formula  symmetry  system  method  remark  result  experiment
Mg2ZnAs2  P3m1, No. 156  temperature: 900, carriers: electrons, doping: 19  AMSET, without screening, in r²SCAN with spin-orbit coupling  -  AMSET-calculated electron mobility μe at 900 K 38 cm2/V·s; thermoelectric power from AMSET for 10¹⁹ electrons/cm³ at 900 K -407 μV K⁻¹; AMSET power factor at 900 K and optimal electron doping 29.6 μW/(cm K²)  -
CdIrF6  R-3, No. 148  -  r²SCAN  -  bulk modulus K 29 GPa  -
ZrCrAs2  P-3m1  -  Meep, on r²SCAN  -  wire-grid polarizer extinction ratio at 365 nm 25.6 dB; transmission of the wire grid at 365 nm 66 %  -
Ca2Zn3S5  I-4m2, No. 119  -  HSE  -  calculated band gap 3.25 eV  -
hexagonal La2O2S  -  -  HSE  -  calculated minimum direct band gap 4.42 eV; ρ_calc 5.77 g/cc; energy relative to the most stable decomposition products -117 meV/atom  density 5.81 g/cm³ (hexagonal)
Cd3Te2S  P3m1, No. 156  -  AMSET without the carriers' screening of phonons (r²SCAN's bands fitted to HSE06's, with spin-orbit coupling)  -  polar optical phonon (POP) fraction of intrinsic electron scattering at 900 K 96 %; thermoelectric power factor (PF) anisotropy ratio, best/worst axis, with electron doping optimised for the best axis (AMSET, T = 900 K) 1.0; peak n-type thermoelectric power factor S²σ at 900 K along the most favorable axis, from AMSET 4.5 μW/(cm K²); electrical conductivity at an electron concentration of 10¹⁹ cm⁻³ and 900 K (AMSET) 103 S/cm; μe (n = 10¹⁹ cm⁻³, 900 K, AMSET) 65 cm2/V·s  -
GaSiTe  R-3m, No. 166  start: r²SCAN  G0W0@r²SCAN  -  lowest direct r2SCAN+G0W0 bandgap 1.91 eV; G₀W₀/r²SCAN gap difference Eg(direct) − Eg(fundamental) 0.45 eV  -
BaCu2GeSe4  P3_121, No. 152  -  r²SCAN  -  magnetic moment per atom 0.00 Bohr magnetons per atom  -
Ca3Mg4In4  Immm  -  r²SCAN  -  ρ_calc 3.79 g/cc; energy relative to the most stable decomposition products 17 meV/atom; cohesive energy per atom 2.44 eV/atom; Fermi-level density of states 0.49 per eV per atom  -
Mn3(SeO3)4  P2_1/c, No. 14  -  r²SCAN+U  -  G-modulus 38 GPa; Young's modulus E 92 GPa  -
CsV3O8  P2_1/m, No. 11  -  r²SCAN+rVV10  -  cell volume per atom 14.2 A^3/atom  -
chrysoberyl-type BeCr2O4  -  -  Boltzmann equation in r²SCAN+U  -  proportion of κ_lat due to intermode phonon tunnelling at 300 K (Boltzmann transport, r²SCAN+U) 0.85 %; average phonon linewidth-to-frequency ratio at 300 K from the Boltzmann transport equation with r2SCAN+U 0.41 %  -
CaGaP  Pnma, No. 62  -  r²SCAN+rVV10  -  G-modulus 39 GPa; Young's modulus E 96 GPa  -
Na3BS3  C2/c, No. 15  -  BSE on r²SCAN  -  X-ray linear dichroism (XLD) at the sulfur K edge 0.22 Mb; BSE core-exciton binding energy of the first S K-edge peak 2.1 eV  -
Sm4IrTl  F-43m  (100) surface  r²SCAN  -  surface formation energy 1.12 J/m2  -
Gd3GaO6  Cmc2_1, No. 36  -  HSE06, on the structure from r²SCAN, of the electrons alone, at long wavelengths  -  birefringence Δn calculated with HSE06 0.032; refractive index from the HSE06 hybrid functional 1.951  -
HgSn2As2  R-3m, No. 166  -  r²SCAN+rVV10  -  hyperbolic bandwidth 0.00 eV; C* (CIE L*C*h) 9; lightness index L* 82; colour coordinate a* -6; CIELAB b* -6; lowest principal plasma energy 4.73 eV  -
SrWN3  P2_1/c, No. 14  (100) surface  r²SCAN+rVV10  -  surface formation energy 0.68 J/m2  -
ZrVCl6  P-31c, No. 163  temperature: 300  r²SCAN+D3  without scattering by spins  largest principal value of the r2SCAN BTE lattice thermal conductivity tensor at 300 K 3.05 W/(m K); directionally averaged lattice thermal conductivity κl at 300 K for a monoisotopic composition (Peierls–Boltzmann equation, r2SCAN) 2.29 W/(m K); r2SCAN phonon thermal conductivity in the a direction at 300 K from Boltzmann transport theory 3.05 W/(m K); lattice contribution to the thermal conductivity along b at 300 K (Boltzmann transport, r2SCAN meta-GGA) 3.05 W/(m K); c-axis κ_lat at 300 K from first-principles Boltzmann transport (r²SCAN) 0.70 W/(m K)  -
V5GaC2  Immm  (103) surface  r²SCAN  -  electron work function 4.93 eV  -
Sr9Sn3O2  P-3m1, No. 164  (01-12) surface  r²SCAN  -  VBM depth below vacuum 1.97 eV  -
cubic Laves phase LaMg2  -  (211) surface  r²SCAN  -  electron work function 3.30 eV  -
Ba2ZnAs2  Ibam, No. 72  -  HSE  -  calculated band gap 1.17 eV  -
GeMoO4  Cmmm, No. 65  -  HSE  -  magnetic moment per atom 0.00 Bohr magnetons per atom  -
Ni3Si  Pm-3m, No. 221  -  phonons alone in r²SCAN, at 300 K  -  r2SCAN electron mean free path at 300 K 9.5 nm  -
PuNi2Ge2  I4/mmm, No. 139  -  r²SCAN  -  cell volume per atom 16.3 A^3/atom  -
BaTaSe3  P6_3/mmc, No. 194  -  r²SCAN  -  enthalpy of formation -1.52 eV/atom  -
6H-SiC  P63mc  (11-20) surface  r²SCAN  -  VBM depth below vacuum 5.59 eV  SiC (cubic, F-43m): ionisation energy 7 eV (photoemission threshold)
Cr2TcS4  C2/m, No. 12  -  r²SCAN  -  ρ_calc 4.86 g/cc; energy relative to the most stable decomposition products 42 meV/atom; cohesive energy per atom 4.44 eV/atom  -
Na2BaGeO4  I-42m, No. 121  -  r²SCAN  -  r2SCAN phonon thermal conductivity in the a direction at 300 K from Boltzmann transport theory 2.70 W/(m K); lattice contribution to the thermal conductivity along b at 300 K (Boltzmann transport, r2SCAN meta-GGA) 2.70 W/(m K); c-axis κ_lat at 300 K from first-principles Boltzmann transport (r²SCAN) 1.96 W/(m K); phonon MFP at 50% of cumulative κL at 300 K from the Boltzmann transport equation with r2SCAN 7.5 nm; directionally averaged lattice thermal conductivity κl at 300 K for a monoisotopic composition (Peierls–Boltzmann equation, r2SCAN) 2.46 W/(m K); Γ_4ph/Γ_total of heat-carrying phonons at 300 K (r2SCAN, BTE) 13.1 %  -
YWN2  P-1  carriers: electrons  HSE  -  HSE06 electron effective mass along the lightest direction 0.24 mₑ; HSE06 electron effective mass along the heaviest direction 0.79 mₑ; assured electron density-of-states effective mass (HSE06) 0.73 mₑ; electron complexity factor (HSE06) 2.4; assured Fermi surface complexity factor for electrons from HSE06 2.4; minimum same-k energy spacing from the lowest conduction band to the next near the conduction band minimum in HSE06 0.08 eV  -
PbBrCl  Pnma, No. 62  -  a photodiode's simulation (drift-diffusion, with HSE06's gap and AMSET on r²SCAN's bands)  -  efficiency-bandwidth product 0.00 GHz; QE (λ = 355 nm) 0.00 %  -